Computed values

[HSE06 hybrid DFT] orthorhombic NbMoAuAl5 in Pmm2, #25: mean atomic volume = 15.5 A^3/atom
[optB88-vdW] RuPt in Pm-3m: mean atomic volume = 15.2 A^3/atom
[EAM (force field)] tetragonal CoCu5Al in I4mm, #107: mean atomic volume = 12.5 A^3/atom
[DFT (PBEsol)] tetragonal Y2Ga2Ge2N in I4/mmm, #139: mean atomic volume = 18.4 A^3/atom
[vdW-DF-C09] tetragonal BaPdPb3 in I4mm, #107: mean atomic volume = 29.6 A^3/atom
[HSE06+D3] monoclinic BClBrI in P21/m, #11, ε_biax = -1% in the (010) plane: mean atomic volume = 36.1 A^3/atom
[DFT (PBEsol)] tetragonal LiHg2AlSe4 in I-4, #82: mean atomic volume = 25.5 A^3/atom
[PBEsol+D3(BJ)] monoclinic Cu2ZnGeS2Te2 in C2, #5, ε_biax = +1.2% in the (001) plane: mean atomic volume = 21.8 A^3/atom